First-principles data

PBEsol on HSE06 geometries predicts that a substitutional Fe impurity at the Si site in beta-Si₃N₄ (charge -1, spin 5/2, about Cs symmetry, nucleus: N with 2 Si at 1.69 Å and 1 Fe at 1.90 Å, 1.9 Å from the atom with the most spin) has a ¹⁴N Fermi contact hyperfine constant of 5.11 MHz, a dipolar hyperfine coupling T of ¹⁴N (A∥ = A_iso + 2T) of -0.96 MHz, an e²Qq/h (¹⁴N) of -1.12 MHz and a Voronoi atomic spin population ρ of 0.220 electrons.